Calculations on Ag2HgSiS3Se (010) [Cm, #8] (11.8 Å thick film) with SCAN+rVV10 yield an E_vac − E_CBM of 4.9 eV.
With r2SCAN, we obtain for CdHfF6 (001) [Fm-3m, #225] (8.4 Å thick film) an E_vac − E_CBM of 4.1 eV.
Calculations on a film, in (11-20) orientation, of KScSe2 (film thickness ~14 Å, plane indexed on the ordered lattice, Cs replacing the outermost K atoms) with HSE06 yield an E_vac − E_CBM of 1.7 eV.
With mBEEF, we obtain for MgY2F8 (010) [C2/m, #12] (10.5 Å thick film) an E_vac − E_CBM of 2.1 eV.
Calculations on MgAgCl3 (10-10) [P-31m, #162] (5.7 Å thick film) with N12 yield an E_vac − E_CBM of 3.7 eV.
Calculations on Ti2Pd2GaBi (110) [I-42d, #122] (8.6 Å thick film) with TASK yield an E_vac − E_CBM of 3.5 eV.
With revTPSS, we obtain for Pb4SnSSe4 (11-20) [R3m, #160] (8.5 Å thick film) an E_vac − E_CBM of 3.4 eV.
With HSE06, we obtain for ZrTiNi2Ge2 (11-20) [R3m, #160] (4.0 Å thick film) an E_vac − E_CBM of 3.4 eV.